Calculated properties

formula  system  method  remark  result
Pt(111) (clean surface)  Ru atom (bonded to 4 O) of intact adsorbed RuO4, coverage 0.94 × 10¹⁴ cm⁻²  r²SCAN ΔSCF on r²SCAN+rVV10 geometries  not checked against measurements; less sure for a transition metal in a compound  E_B(Ru 3d5/2) + Φ(adsorbate-free surface) − E_B(Ru 3d5/2 of Ru bonded to 4 O in gas-phase RuO₄) -7.04 eV; Ru 3d5/2 binding-energy shift excluding final-state relaxation, with the pre-adsorption surface work function added (reference: Ru bonded to 4 O in gas-phase RuO₄) -2.55 eV; final-state (FS) term of the Ru 3d5/2 CLS (ref. Ru bound to 4 O in RuO₄ gas, adsorbate-free surface WF added) -4.49 eV
Rh(111) (clean surface)  Ru atom (in C5H5Ru; bonded to 5 C, and to 3 Rh of the surface) of reacted RuCp2 (split into C5H5Ru (on Rh) and C5H5 (on Rh)), coverage 1.01 × 10¹⁴ cm⁻²  PBEsol ΔSCF on r²SCAN+rVV10 geometries  not checked against measurements; other products may be lower; less sure for a transition metal in a compound  core-level Ru 3d5/2 binding-energy shift (relative to Ru bonded to 10 C in gaseous RuCp2, after adding the adsorbate-free surface's work function) -0.73 eV